Crystal  Space group  Method  Result
Sc5Nb2C5  C2/m, #12  DFT-r2SCAN  average Bader volume of Sc 10.4 Å^3; average Bader volume of Nb 14.8 Å^3; average Bader volume of C 16.2 Å^3
Cs2LiCr3F12  R-3m, #166  r2SCAN+U  Pugh's ratio B/G 1.78; compressional wave velocity 4.67 km s⁻¹; transverse sound velocity 2.64 km s⁻¹; Debye-averaged speed of sound 2.94 km s⁻¹; TD 355 K; amorphous limit of the lattice thermal conductivity 0.91 W m-1 K-1
NbPd9Ga2  P4/mmm  DFT-r2SCAN  ⟨ε2^inter⟩ (800–2500 nm) 40
RbK2Ag3Bi2  R-3m, #166  r2SCAN+rVV10 shifted to the HSE06 gap  calculated absorption edge offset above Eg 0.04 eV; direct-transition absorption onset at α = 10 × 10⁴ cm⁻¹ 2.06 eV; direct optical absorption coefficient α at λ = 589 nm 17 per μm; ideal solar cell efficiency for a 0.5 μm thick absorber with direct absorption only 30.5 %
Ag2ZnGa  P4/mmm  DFT-r2SCAN  nearest-neighbour bond length d(Ag–Zn) 2.73 Å; nearest-neighbour bond length d(Ag–Ga) 2.80 Å
RhSi3As2  P1, #1  DFT-r2SCAN  nearest-neighbour bond length d(Rh–Si) 2.33 Å; nearest-neighbour Si–Si distance 2.34 Å; nearest-neighbour bond length d(Si–As) 2.35 Å
YMo2Ge2C  P4/mmm  DFT-r2SCAN  average net Bader charge per Y atom 1.77 e; average net Bader charge per Mo atom 0.67 e; average net Bader charge per Ge atom -0.78 e; average net Bader charge per C atom -1.56 e
YCu2GaAl  Imm2, #44  DFT-r2SCAN  unscreened plasma energy of the conduction electrons 5.88 eV; minimum unscreened plasma energy over polarizations 5.55 eV; lowest volume plasmon energy Ep 14.29 eV; plasmonic figure of merit −ε′/ε″ at 633 nm 0.80; solar energy absorption of an opaque layer 36 %; T_vis of a 10 nm film 44 %